| Formula | Symmetry | Case | Theory | Result |
|---|---|---|---|---|
| Ti2N | P42/mnm | K migration by the vacancy mechanism, on Ti's site, paired with a vacancy of Ti | DFT-r2SCAN | magnetic moment of K (in the lowest state) 0 μB; relaxation volume (in the lowest state) 6.0 Å³; shortest K-N distance (in the lowest state) 2.59 Å; shortest K-Ti distance (in the lowest state) 2.75 Å |
| hafnium | P6₃/mmc | vacancy-mediated K diffusion, on Hf's site, paired with a vacancy of Hf | DFT-r2SCAN | magnetic moment of K (in the lowest state) 0 μB; relaxation volume (in the lowest state) 1.0 Å³; shortest K-Hf distance (in the lowest state) 3.00 Å |